First-principles data

Crystal & Case & Functional & Remark & Result \\
\hline
gaseous SiCl2(SH) & name: dichloro(sulfanyl)silicon & B2GP-PLYP-D3(BJ)//ωB97X-D3(BJ) & not checked against measurements & vertical ionization energy 8.55 eV; adiabatic ionization energy (AIE) 7.35 eV; EA (vertical) 1.64 eV; adiabatic electron affinity Eea 2.60 eV; E(neutral) − E(anion) at the anion's equilibrium geometry 3.49 eV \\
SiO2 on (001)-oriented Si0.75Ge0.25 strained to match the silicon lattice & O atom (bonded to 2 Si at 1.60 to 1.61 Å with an angle of 146°; 3.8 Å from the defect's centre; 5.6 Å into the amorphous SiO2 from the interface) at interstitial H (charge -1; 4.3 Å into the amorphous SiO2 from the interface) in a stack & HSE & one small model of the interface; the alloy is an ordered stand-in & IAO-derived net atomic charge q(O) in the ground state -0.92 e \\